DFT results

Task: estimate the r2SCAN result for Sn3Ge3Se5Te (P4mm) (-0.8% biaxial strain in the (001) plane).
Answer: atomic volume 25.8 A^3/atom